Computed values

formula & system & method & remark & n-type Schottky barrier with polarisation pointing away from the interface [eV] & electron Schottky barrier height with polarization pointing toward the interface [eV] & Schottky barrier for holes Φ_Bp (P away from the contact) [eV] & hole barrier height for polarization directed toward the interface [eV] \\
\hline
Ir(111)/Pca2_1-Hf0.5Zr0.5O2(111)/Ir(111) junction in short circuit & 6 cation planes thick, ordered alloy, fcc Ir strained to fit the film, abrupt single-domain model, polarization counted from cubic fluorite, with 1 O removed for each outermost cation at its top interface, polarized away from the top interface & RPBE on r2SCAN+rVV10 geometries & the same calculation in HSE06 missed its lab check & 1.46 & 1.96 & 2.67 & 2.17 \\
polar tetragonal (P4mm) KNbO3(001) slab between the (001) faces of two short-circuited iron electrodes & 17 cation planes thick, ending in KO, bcc Fe strained to fit the film, abrupt single-domain model & RPBE on r2SCAN+rVV10 geometries & the same calculation in HSE06 missed its lab check; sensitive to the k-mesh; carriers spilled into the film in r2SCAN+rVV10, so barriers and fields reflect a pinned band edge, not the interface & 0.30 & -0.47 & 1.34 & 2.10 \\
zero-bias junction of FE ZrO2(001) (Pca2_1) with N-terminated ZrN(111) on both sides & 8 cation planes thick, rock-salt ZrN strained to fit the film, single domain, polarization counted from cubic fluorite & HSE06 band edges on the r2SCAN+rVV10 line-up & this method missed its lab check; the electrode is strained by up to 6.2%; an electrode reconstructed; an interface reacted & 2.49 & 1.81 & 3.11 & 3.79 \\
a shorted capacitor of tetragonal (P4mm) BaTiO3 (001) between Al(001) electrodes & 17 cation planes thick, ending in BaO, fcc Al strained to fit the film, started as one domain, polarity named as it started & RPBE on r2SCAN+rVV10 geometries & the same calculation in HSE06 missed its lab check; the film split into two opposed domains, so its polarization and field are only means; an electrode reconstructed; sensitive to spin; carriers spilled into the film in r2SCAN+rVV10, so barriers and fields reflect a pinned band edge, not the interface; rough, as the potential in the film isn't linear & -0.39 & -0.41 & 2.25 & 2.27 \\
a shorted capacitor of polar (Pca21) Hf0.5Zr0.5O2 (111) between Ru(0001) electrodes & 6 cation planes thick, ordered alloy, hcp Ru strained to fit the film, abrupt single-domain model, polarization counted from cubic fluorite, with Zn in place of all the outermost cations and 1 O removed for each outermost cation at its top interface, polarized toward the top interface & PBEsol on r2SCAN+rVV10 geometries & the same calculation in HSE06 missed its lab check & 1.59 & 2.30 & 2.42 & 1.72 \\
polar tetragonal (P4mm) KNbO3(001) slab between the (001) faces of two short-circuited iridium electrodes & 16 cation planes thick, ending in NbO2 below and KO above, fcc Ir strained to fit the film, abrupt single-domain model, polarized toward the top interface & TASK on r2SCAN+rVV10 geometries & the same calculation in HSE06 missed its lab check; sensitive to the k-mesh; a band edge is near the Fermi level in r2SCAN+rVV10, so carriers may spill into the film & 0.39 & 0.16 & 2.06 & 2.28 \\
a shorted capacitor of polar (Pca21) Hf0.5Zr0.5O2 (001) on Ti-ended TiN(111) and under Au(111) & 8 cation planes thick, ordered alloy, rock-salt TiN and fcc Au strained to fit the film, abrupt single-domain model, polarization counted from cubic fluorite, polarized away from the top interface & PBEsol on r2SCAN+rVV10 geometries & the same calculation in HSE06 missed its lab check; the film became distorted at an interface & 2.13 & 0.25 & 1.93 & 3.80 \\
zero-bias junction of FE Hf0.5Zr0.5O2(001) (Pca2_1) with O-terminated RuO2(100) on both sides & 8 cation planes thick, ordered alloy, rutile RuO2 strained to fit the film, abrupt single-domain model, polarization counted from cubic fluorite, with 1/2 N added for each outermost cation at its top interface, polarized toward the top interface & spin-polarized r2SCAN+rVV10 on geometries relaxed without spin & the same calculation in HSE06 missed its lab check; sensitive to spin & 3.76 & 3.30 & 0.91 & 1.37 \\